Calculated properties

crystal; symmetry; method; remark; result
cubic BaO6PbZr2; #225; SCAN; doubtful; mh* (harmonic average over directions) 1.579 m0
Fe4Si3Ge5; C2; DFT-r2SCAN; -; "mh* (harmonic average over directions) 0.250 m0; G_VRH 74.13 GPa; Young's modulus (Voigt–Reuss–Hill average) 187.9 GPa; ΔH_mix relative to FeGe2 (P42/mnm) and FeSi2 (P42/mnm) 15.50 meV per atom; νH 0.268; polycrystalline longitudinal elastic wave velocity vl 6.288 km/s"
tetragonal GeO4Sr2; #139; N12; doubtful; mh* (harmonic average over directions) 1.396 m0
monoclinic ordered Zn0.2Cd0.8Se0.4S0.6; #5; AK13; -; "mh* (harmonic average over directions) 0.494 m0; median optical transition energy 6.699 eV"